Calculated properties

A neutral vacant silicon site (VSi) (13-fold site) in Ru5Si3 in Pbam (32-atom cell) was studied in DFT-r2SCAN, where its density of states within about 0.4 eV of the Fermi energy equals 0.717 states/eV per atom.

Within DFT-PBEsol, LuSc2N3 in P-3m1 is found to have a density of states within about 0.4 eV of the Fermi energy of 0.038 states/eV per atom, a VRH shear modulus G of 160.2 GPa, a Hill-averaged Young's modulus of 379.5 GPa, a second-order elastic constant C11 of 413.8 GPa, a second-order elastic constant C12 of 94.91 GPa and a second-order elastic constant C13 of 92.74 GPa.

Ni2PtPd3Si3 in Amm2 was studied in DFT (LDA), where its density of states within about 0.4 eV of the Fermi energy equals 0.256 states/eV per atom.

A neutral vacant tungsten site (VW) in TaWC in P3m1 (27-atom cell) was studied in DFT-PBE, where its density of states within about 0.4 eV of the Fermi energy equals 0.360 states/eV per atom.

GaSbTe3 in R3m was studied in rev-vdW-DF2, where its density of states within about 0.4 eV of the Fermi energy equals 0.379 states/eV per atom.

Neutral antisite carbon on the germanium sublattice (CGe) in Si4GeC3 in P-43m (32-atom cell) was studied in DFT-PBEsol, where its density of states within about 0.4 eV of the Fermi energy equals 0.077 states/eV per atom.

Bismuth at the tin position (BiSn) in GeSi2C2Sn in I-4m2 (1 in 5) was studied in DFT-PBEsol, where its density of states within about 0.4 eV of the Fermi energy equals 0.178 states/eV per atom.

Zr2Hf2C3N in I4/mmm was studied in WC, where its density of states within about 0.4 eV of the Fermi energy equals 0.192 states/eV per atom.

Cobalt at the titanium position (CoTi) in Ti3Fe5 in Im-3m (16.7% Co) was studied in DFT-PBE (remark: doubtful), where its density of states within about 0.4 eV of the Fermi energy equals 0.706 states/eV per atom, its DOS spin polarization near E_F equals -11.15 %, its net magnetic moment of the simulation cell (spin only) equals 14.84 Bohr magnetons and its largest local magnetic moment (spin contribution) equals 2.368 Bohr magnetons.

Within rev-vdW-DF2, Ge7C in P3m1 is found to have a density of states within about 0.4 eV of the Fermi energy of 0.136 states/eV per atom.

Within DFT-PBEsol, the (001) surface of Sc2Pt in Pnma (16.5 Å film) is found to have a density of states within about 0.4 eV of the Fermi energy of 1.040 states/eV per atom.

FeCo2O4 in Imma was studied in DFT-PBEsol, where its density of states within about 0.4 eV of the Fermi energy equals 0.687 states/eV per atom, its DOS spin polarization near E_F equals -82.99 % and its largest local magnetic moment (spin contribution) equals 2.132 Bohr magnetons.